Measurements on CsCrCl3 (phase not stated) find an ordered moment of 3.2 μB (for Cr, neutron diffraction). We ran GGA-PBE on α-cesium trichlorochromate(II) in P6₃/mmc (ferromagnetic) and found that its N(E) within ~0.2 eV of E_F is 0.635 states/eV per atom, its spin polarisation near the Fermi level is 100 % and its maximum site-projected spin moment is 3.624 Bohr magnetons.
When MoNb₄N₅ in Immm is calculated with GGA-PBEsol, the N(E) within ~0.2 eV of E_F is 0.456 states/eV per atom.
We ran r²SCAN on BaZrTe₆ in Amm2 (+1.5% (001) biaxial strain) and found that its N(E) within ~0.2 eV of E_F is 0.405 states/eV per atom.
We ran rev-vdW-DF2 on GeSi₃C₃Sn in P3m1 and found that its N(E) within ~0.2 eV of E_F is 0.221 states/eV per atom.
When ordered Ti₀.₅Zr₀.₅N in P6̄m2 is calculated with GGA-PBEsol, the N(E) within ~0.2 eV of E_F is 0.273 states/eV per atom, the direction-averaged ω_p is 4.428 eV, the ω_p (basal plane) is 3.466 eV, the ω_p ∥ c is 5.899 eV, the ⟨ρλ⟩ (orientational average) is 14.24 10⁻¹⁶ Ω m² and the in-plane ρλ product is 22.96 10⁻¹⁶ Ω m².
We ran r²SCAN on HfZrTiN₃ in Imm2 and found that its N(E) within ~0.2 eV of E_F is 0.387 states/eV per atom.
We ran GGA-PBE on ordered Sn₀.₁₂₅Si₀.₃₇₅Ge₀.₅ in P3m1 and found that its N(E) within ~0.2 eV of E_F is 0.091 states/eV per atom.
When Sr₂CrReO₆ (strontium chromium rhenium oxide) in Fm3̄m (-2.4% (111) biaxial strain) is calculated with GGA-PBEsol (remark: doubtful), the N(E) within ~0.2 eV of E_F is 0.224 states/eV per atom, the spin polarisation near the Fermi level is -96.93 %, the maximum site-projected spin moment is 2.140 Bohr magnetons, the strain energy per atom is 14.50 meV per atom and the average in-plane normal stress (+ tensile, − compressive) is -8.199 GPa.